revPBE predicts that ordered Ba₀.₅Sr₀.₅HfO₃ (P4/mmm) (at 5 GPa) has a calculated lowest direct band-gap energy E_dir of 3.962 eV.
GGA-PBEsol gives Lu1 Mo2 V1 (P2/m) a near-Fermi-level density of states (DOS, window half-width ≈ 0.2 eV) of 1.010 states/eV per atom and an average Fermi velocity of 3.655 10⁵ m/s.
PW91 gives Bi1 Cd1 P1 Sn1 (R3m) (remark: doubtful) a near-Fermi-level density of states (DOS, window half-width ≈ 0.2 eV) of 0.042 states/eV per atom.
PBE+D3(BJ) gives S4 Sn1 V1 (P3m1) an atomic volume of 19.9 A^3/atom.
GGA-PBE predicts that C2 La1 Nb1 (P4/mmm) (on the lattice of ScNbC2) has a softest optical mode frequency at q = 0 (negative if unstable) of -369.8 cm-1.
LAK predicts that IrRh (Pmmm) (-0.5% uniaxial strain along [001]) has a near-Fermi-level density of states (DOS, window half-width ≈ 0.2 eV) of 1.068 states/eV per atom.
GGA-PBEsol gives C2 Si1 Ta1 (P3m1) (P3m1 order with 25% unlike pairs) a near-Fermi-level density of states (DOS, window half-width ≈ 0.4 eV) of 0.241 states/eV per atom and an energy relative to the ordered P63mc structure of -87.85 meV/atom.
r²SCAN predicts that Pb1 Se1 Sn1 Te1 (P4/mmm) has a unit-cell parameter a of 4.466 angstrom, a c-axis lattice parameter of 6.278 angstrom, a density ρ of 7.063 g/cc, an average nearest-neighbor distance of 3.139 angstrom, a shortest bond length from Te to its first coordination sphere of 3.139 angstrom and a longest Te bond length in the first coordination shell of 3.158 angstrom.
r²SCAN+SOC gives Ru1 Sc1 Zn2 (Fm3̄m) a near-Fermi-level density of states (DOS, window half-width ≈ 0.2 eV) of 0.967 states/eV per atom and an average Fermi velocity of 3.700 10⁵ m/s.
GGA-PBEsol predicts that LiMnPO4 (Pnma) (+3% uniaxial strain along [001]) (remark: not the ground state; doubtful) has a CBM effective mass of 3.87 m_e.
MACE-MPA-0 (machine-learned potential) gives ordered PbS₀.₅Se₀.₅ (P4/mmm) an atomic volume of 28.8 A^3/atom.
r²SCAN gives Cd4 Fe6 O12 Sb1 (Fmm2) a net magnetization of 0.00 μ_B/atom.
GGA-PBE gives Ag1 Ga1 In1 Pt1 (F4̄3m) an enthalpy of formation of -0.06 eV per atom.
GGA-PBE predicts that In2GaPAs2 (Imm2) has a softest optical mode frequency at q = 0 (negative if unstable) of 52.46 cm-1.
GGA-PBE gives ordered Mg₀.₈₇₅Zn₀.₁₂₅O (P2/m) (at 1.5 GPa) an orientationally averaged effective hole mass (harmonic average) of 2.485 m_e.
r²SCAN gives Nb1 O6 Ru1 Sr2 (I4/m) (-1.6% biaxial strain in the (001) plane) an atomic volume of 12.3 A^3/atom.